Calculated properties

bond-breaking step CHC* → C2* + H* on nitrogen-precovered ruthenium (0001), 5.9 N nm⁻², 1.02 nm² cell by harmonic transition-state theory on rev-vdW-DF2 (remark: this method missed its lab check on clean surfaces' barriers; the layer rearranges into a higher form than its reference, and a lower one may exist) -> log10(kf/s⁻¹) at 200 °C -3.9, log10(kf/s⁻¹) at 300 °C -0.8, log10(kf/s⁻¹) at 400 °C 1.3, log10 of the reverse rate coefficient in s⁻¹ per surface site at 300 °C, for unit coverages of the reacting species 4.3
MoCl5(a) → MoCl4(a) + Cl(a) on the Mo(110) facet by harmonic transition-state theory on RPBE//rev-vdW-DF2 (remark: the path may rise further; it probably has a faster way to split; only an estimate, as no saddle converged; further bonds break past the saddle) -> log10(kf/s⁻¹) at 200 °C 13.0, log10(kf/s⁻¹) at 300 °C 13.0, log10(kf/s⁻¹) at 400 °C 12.9, log10 of the reverse rate coefficient in s⁻¹ per surface site at 300 °C, for unit coverages of the reacting species 1.4, log10 of the fraction of gas-phase collisions with the surface that lead to reaction at 300 °C 0.0
reaction Rh(Cp)* → Rh* + (Cp)* on Rh(111) precovered with 7.9 CO per nm², 1.01 nm² cell by harmonic transition-state theory on rev-vdW-DF2 (remark: this method missed its lab check on clean surfaces' barriers; a lower path may have been missed; DFT didn't follow the whole path) -> log10(kf/s⁻¹) at 200 °C -5.9, log10(kf/s⁻¹) at 300 °C -2.9, log10(kf/s⁻¹) at 400 °C -0.8, log10 of the reverse rate coefficient in s⁻¹ per surface site at 300 °C, for unit coverages of the reacting species 4.1